First-principles data

Crystal; Space group; Case; Method; Remark; Total carbon spin population [electrons]; Total palladium spin population [electrons]; Total silicon spin population [electrons]
4H-SiC; P63mc; Pd on Si's site, 4H polytype, charge -2, spin 1, on the hexagonal site of Si, about C3v symmetry; HSE06; the ground state is unsure; 1.00; 0.78; 0.22